{"formula": "a C dangling bond (backed by three Si) with added H near the interface of SiO2 on the polar faces of 4H-SiC (model 4)", "case": "0.9 Å into the 4H-SiC from interface 2, the C face, (000-1), of 4H-SiC against SiO2", "xc": "DFT-HSE06", "remark": "one site in one model; shallow levels aren't counted; a lower structure may be missing", "energetically favored charge state across the whole 4H-SiC bandgap [e]": 0.00}